First-principles data

crystal & space group & case & method & remark & result \\
\hline
HF(aq) cleavage of Si-O in Si(C6H5)(OH)2-OSiH3, a model cluster for a low-k film or a monolayer of silane & - & with 3 extra explicit water molecules and 1 M etchant, via an associative route & PBE0-D3(BJ)/SMD//B3LYP-D4 & this method missed its lab check; in ωB97M-V/SMD it lies below a neighboring minimum, so is no barrier from that side & G(TS2) − G(separated reactants) for H transfer at 25 °C 40.2 kJ/mol \\
TiSi (titanium monosilicide) & #62 & substitutional Zr on the Ti site & optB86b-vdW on r²SCAN geometries & not checked against measurements & solution energy of Zr relative to bulk Zr and bulk Ti -0.05 eV \\
a-In–Ga–Zn–O with cation ratio In:Ga:Zn = 1:2:1 & - & O atom (bonded to 1 In, 1 Ga and 1 Zn; 3.58 Å from the defect) at interstitial H (charge -1; as a hydroxyl; nearest metals Zn at 2.3 Å, Ga at 2.6 Å, In at 2.7 Å, In at 2.7 Å and In at 2.8 Å) & r2SCAN meta-GGA & not checked against measurements; a learned potential made the glass; metals trap two of the electrons, and in HSE06 such forms are almost never as stable as charge +1; includes a lasting rearrangement of the glass; without the cell's charged background, about 0.2 eV higher per unit of positive charge; with the core hole its sign may differ & O 1s binding energy shift without final-state effects, relative to the O average in the defect-free film -0.26 eV; change in the atom's initial-state O 1s binding energy on introducing the defect 0.01 eV \\
SiH3CH3(ads) on Si-terminated t-WSi2(112) (W precoverage = 18.5 nm⁻²) & - & lateral cell area: 1.24 nm² & r²SCAN+rVV10//rev-vdW-DF2 & the same calculation in rev-vdW-DF2 missed its lab check on clean surfaces; an adsorbed state may be short-lived; it may split as it lands; the layer is metastable; it binds differently on the clean surface & change in adsorbate binding energy from the clean surface (positive = weakened, negative = strengthened) -2.85 eV \\
InGaZnO4 & P2/m & F on O's site next to interstitial F, with its cations ordered, on the O site with 2 Ga + 2 Zn neighbours at a mean 1.99 Å, net spin 1 μB at charge +1 and 0 μB at charge 0 & DD-r²SCAN & - & ΔQ in the one-dimensional configuration coordinate diagram (+1/0) 4.03 amu^½ Å; maximum displacement of any atom between the q = +1 and q = 0 geometries 0.42 Å \\
Pt (platinum) & #225 & unsupported (111) film with a thickness of 0.68 nm, made, thickness: 3 atomic layers, adsorbate: N (ordered, top side only), coverage: 7.5 atoms/nm² & r²SCAN on rescaled PBEsol geometries & not checked against measurements & nitrogen adsorption energy ΔE_ads per adatom (referenced to ½ N2, negative if favorable, without zero-point correction) 0.64 eV \\
Rh (rhodium) & #225 & randomly distributed substitutional Ti on Rh sites, concentration of 5.8 per 100 host sites & DFT (PBEsol) & - & typical Ti–Ti NN distance 3.44 Å; typical nearest-neighbor distance from Ti to Rh 2.61 Å; typical Rh–Rh NN distance 2.65 Å \\
the aqueous oxidation of the Si-Si bond of Si(SiH3)2F-SiH3 (a cluster model of silicon) by H2SO5 & - & 3 further explicit waters, etchant at 1 mol/L, its parts already together, an alternative to the lowest path found, one-step oxidation & ωB97M-V/C-PCM//B3LYP-D4 & this method missed its lab check & ΔG‡ at 25 °C (maximum rise in G from the reactants or any prior minimum) 129.9 kJ/mol \\
single Zn adatom on β-Si3N4(10-10) with 4.5 NH2 and 4.5 NH per nm² & - & no reaction with the surface & r²SCAN+rVV10 & this method missed its lab check & E_bind vs. free atom (> 0 if bound) 0.24 eV \\
Cl on O's site in amorphous In-Zn oxide (In:Zn = 1:3) & - & at an O site originally bonded to In at 2.08 Å, In at 2.11 Å, Zn at 2.15 Å, In at 2.35 Å & HSE06 (relaxed in HSE06) & a learned potential made the glass; not checked against measurements; one site in one model; includes a lasting rearrangement of the glass & Fermi level, counted upwards from the conduction band minimum, at which the ion takes two electrons and parts into a neutral O vacancy and a distant ion (charge +1) 0.33 eV \\
wurtzite gallium nitride & #186 & H at an interstitial site adjacent to substitutional Mn on the Ga site, N↑ − N↓ equivalent to 3 μB at q = +2 and 4 μB at q = +1 & HISS & the pair isn't bound at some charges; such values missed their lab check & E_rel (q = +2, from the q = +1 geometry) 0.66 eV; Huang-Rhys parameter for charge state +2, from the relaxed geometry of charge state +1 15; effective mode energy in charge state +2, one-dimensional +2/+1 configuration coordinate 39 meV; E_rel (q = +1, from the q = +2 geometry) 0.84 eV; Huang-Rhys parameter for charge state +1, from the relaxed geometry of charge state +2 18; effective mode energy in charge state +1, one-dimensional +2/+1 configuration coordinate 42 meV \\
Si-C bond rupture in the SiF3-CH2NH2 model cluster by OH⁻(aq), representing a pristine or plasma-processed low-k film & - & with 3 extra explicit water molecules and 1 M etchant, via an associative route & ωB97M-V/C-PCM//B3LYP-D4 & this method missed its lab check & ΔG(separated reactants → product complex) at 25 °C -181.2 kJ/mol \\
bare (111) surface of cubic bixbyite In2O3 & - & Cl atom (in Cl3Ti; bonded to Ti; one of 2 alike) of reacted TiCl4 (split into Cl3Ti (on In and O) and Cl (on In)), adsorbed at a surface density of 0.56 × 10¹⁴ per cm² & r²SCAN+rVV10 & other products may be lower & length of the Cl–Ti bond 2.27 Å; vertical distance above the highest heavy atom of the adsorbate-free surface 2.2 Å \\
wurtzite AlN & P63mc & Ta on Al's site, charge -1, spin 3/2, about Cs symmetry, nucleus: Al with 4 N at 1.85 to 1.92 Å, 2.93 Å from the atom with the most spin, mean of 2 alike & HSE06 hybrid DFT & sensitive to the k-mesh; the isotropic part lacks core polarization & ²⁷Al principal hyperfine constant Aii (smallest in magnitude) 6.69 MHz; ²⁷Al principal hyperfine constant Aii (middle in magnitude) 7.54 MHz; largest-magnitude principal value of the ²⁷Al hyperfine tensor 7.95 MHz \\
bulk AlP (F-43m) in which Zn substitutes for 6.25% of the Al (N_Zn = 1.5×10²¹ cm⁻³) & - & periodic dopants in the neutral charge state, lattice vectors of the r2SCAN-relaxed undoped host & r2SCAN meta-GGA & not checked against measurements & Δ(EV − EF) due to SOC for the undoped host with rigid bands at the same hole concentration p 0.019 eV \\
Zr in place of one Mo atom 2.5 Å below the Mo(111) surface & - & - & rev-vdW-DF2 & this method missed its lab check on pure metals & Zr-for-Mo substitution energy vs. solid zirconium and molybdenum 0.18 eV; segregation energy relative to the equivalent site 5.2 Å below the surface (negative if this site is favored) 0.12 eV \\